1. Pd8Cd5Au3Bi2 [Cm]: r2SCAN near-Fermi-level density of states (DOS, window half-width ≈ 0.4 eV) 0.369 states/eV per atom, excess enthalpy over a mechanical mixture of I4/mmm Pd4Au4Bi and I4/mmm Pd4Cd4Bi -43.01 meV atom⁻¹
2. WRuO5 [Pmma], neutral Ru-on-W antisite defect, periodic cell with 28 atoms: HSE06 near-Fermi-level density of states (DOS, window half-width ≈ 0.4 eV) 0.178 states/eV per atom
3. TaNb7 [I4/mmm], neutral Ta-on-Nb antisite (site 1 of 3), 32-atom cell: HSE06 near-Fermi-level density of states (DOS, window half-width ≈ 0.4 eV) 1.198 states/eV per atom
4. Ca2Zn4InGa3 [C222], Sn substituting for Zn (site 1 of 3), 1 in 12: r²SCAN+SOC near-Fermi-level density of states (DOS, window half-width ≈ 0.4 eV) 0.283 states/eV per atom
5. AlB2-type vanadium diboride, vanadium-site Lu, site fraction 1/8: HSE06 near-Fermi-level density of states (DOS, window half-width ≈ 0.4 eV) 0.277 states/eV per atom
6. Hf9Zr3N5F [P-1], close pair: HSE06 near-Fermi-level density of states (DOS, window half-width ≈ 0.4 eV) 0.385 states/eV per atom
7. Rh3W [P6_3/mmc], W-site In, site fraction 1/6: r2SCAN (remark: doubtful: the average over energy may be far from the value at the Fermi level itself, and can even change the other way) near-Fermi-level density of states (DOS, window half-width ≈ 0.4 eV) 0.694 states/eV per atom
8. Co6MnP4 [P-6m2], Co-site Ni (11-fold site), doped with 8.33% nickel: r2SCAN near-Fermi-level density of states (DOS, window half-width ≈ 0.4 eV) 0.480 states/eV per atom, near-EF spin polarization -23.07 %, total spin magnetic moment of the cell 9.241 μB, maximum spin magnetic moment on a single atom 3.962 μB
9. Al3CuNiPt [P3m1]: HISS near-Fermi-level density of states (DOS, window half-width ≈ 0.4 eV) 0.195 states/eV per atom
10. Pt2Te [C2/m], Pb substituting for Pt (8-fold site), 1 in 24: r2SCAN near-Fermi-level density of states (DOS, window half-width ≈ 0.4 eV) 0.428 states/eV per atom
11. Sr5Ca2 [C2/m], Hf substituting for Ca, 1 in 8: r²SCAN+D3(BJ)-ATM near-Fermi-level density of states (DOS, window half-width ≈ 0.4 eV) 1.300 states/eV per atom
12. Pt3In4 [R-3m], Mg substituting for In (7-fold site), 1 in 16: PBEsol near-Fermi-level density of states (DOS, window half-width ≈ 0.4 eV) 0.407 states/eV per atom
13. AlPt6Ta [P4/mmm], Al-site Si, site fraction 1/4: PBEsol near-Fermi-level density of states (DOS, window half-width ≈ 0.4 eV) 0.373 states/eV per atom
14. CoNi2InSb [P-6m2], Cd substituting for In, 1 in 6: HSE06 near-Fermi-level density of states (DOS, window half-width ≈ 0.4 eV) 0.456 states/eV per atom
15. SnRh2Cr [P4/mmm]: r2SCAN near-Fermi-level density of states (DOS, window half-width ≈ 0.4 eV) 0.570 states/eV per atom, near-EF spin polarization 57.24 %, maximum spin magnetic moment on a single atom 3.516 μB
16. CuPt3Sc2Si4 [P-4m2]: r²SCAN+SOC near-Fermi-level density of states (DOS, window half-width ≈ 0.4 eV) 0.422 states/eV per atom
17. Yb3Cu4Si4 [C2/m], neutral Yb vacancy (12-fold site), 33-atom cell: PBEsol (remark: doubtful: the average over energy may be far from the value at the Fermi level itself, and can even change the other way) near-Fermi-level density of states (DOS, window half-width ≈ 0.4 eV) 2.955 states/eV per atom
18. Fe4ZrSi2 [P4_2/mnm]: PBEsol near-Fermi-level density of states (DOS, window half-width ≈ 0.4 eV) 0.939 states/eV per atom, near-EF spin polarization -3.30 %, maximum spin magnetic moment on a single atom 0.820 μB
19. FeZr3 [Cmcm], Fe-site Ru, site fraction 1/6: HSE06 near-Fermi-level density of states (DOS, window half-width ≈ 0.4 eV) 0.924 states/eV per atom
20. Cu4Pd3 [R-3], Cu-site Zn (next to 8 Cu), site fraction 1/16: r2SCAN (remark: doubtful) near-Fermi-level density of states (DOS, window half-width ≈ 0.4 eV) 0.393 states/eV per atom
21. TaMoRh3Co3 [P-6m2]: PBEsol near-Fermi-level density of states (DOS, window half-width ≈ 0.4 eV) 0.860 states/eV per atom, near-EF spin polarization -1.04 %, maximum spin magnetic moment on a single atom 0.273 μB
22. Al3Au8 [R-3c]: r2SCAN near-Fermi-level density of states (DOS, window half-width ≈ 0.4 eV) 0.188 states/eV per atom
23. Y4MnGe8 [Pmm2], neutral Mn-on-Ge antisite (site 2 of 8), 26-atom cell: r2SCAN (remark: doubtful) near-Fermi-level density of states (DOS, window half-width ≈ 0.4 eV) 0.434 states/eV per atom, near-EF spin polarization -6.12 %, total spin magnetic moment of the cell 3.725 μB, maximum spin magnetic moment on a single atom 3.465 μB
24. A15 Mo3Ge: v2-sregTM near-Fermi-level density of states (DOS, window half-width ≈ 0.4 eV) 0.493 states/eV per atom
25. AgCr2S4 [I4_1/amd], neutral native Ag interstitial, periodic cell with 28 atoms: PBEsol near-Fermi-level density of states (DOS, window half-width ≈ 0.4 eV) 0.401 states/eV per atom, near-EF spin polarization 81.57 %, total spin magnetic moment of the cell 21.01 μB, maximum spin magnetic moment on a single atom 2.627 μB
26. Ti4La3SrO12 [Pmm2], neutral La vacancy defect (site 1 of 3), periodic cell with 40 atoms: PBEsol near-Fermi-level density of states (DOS, window half-width ≈ 0.4 eV) 0.268 states/eV per atom
27. V3MoO6 [R3], Cl substituting for O (site 2 of 2), 1 in 24: PBEsol (remark: doubtful: it relaxed to a cell whose proportions differ from the given one's by over 8%) near-Fermi-level density of states (DOS, window half-width ≈ 0.4 eV) 0.483 states/eV per atom, near-EF spin polarization 16.80 %, total spin magnetic moment of the cell 9.267 μB, maximum spin magnetic moment on a single atom 1.117 μB
28. Ag2Au3Sr [P6/mmm], neutral Ag-on-Au antisite defect, periodic cell with 36 atoms: SOGGA near-Fermi-level density of states (DOS, window half-width ≈ 0.4 eV) 0.383 states/eV per atom
29. InB4P3Sb2 [Cm]: rev-vdW-DF2 near-Fermi-level density of states (DOS, window half-width ≈ 0.4 eV) 0.113 states/eV per atom
30. Al7Nb6 [R-3m], Al-site Co (6-fold site), site fraction 1/28: r²SCAN+rVV10 near-Fermi-level density of states (DOS, window half-width ≈ 0.4 eV) 0.537 states/eV per atom
31. trisodium nitride [Pm-3m], N-site C, site fraction 1/8: WC near-Fermi-level density of states (DOS, window half-width ≈ 0.4 eV) 0.606 states/eV per atom
32. Nb2NiS6 [C2/m], neutral native Ni interstitial, periodic cell with 27 atoms: rVV10 near-Fermi-level density of states (DOS, window half-width ≈ 0.4 eV) 0.279 states/eV per atom, near-EF spin polarization -6.30 %, total spin magnetic moment of the cell 0.914 μB, maximum spin magnetic moment on a single atom 0.714 μB